| Formula | Symmetry | Theory | Magnetization M [μB/atom] |
|---|---|---|---|
| Hf₂SbS₅Br | #1 | PBE | 0.00 |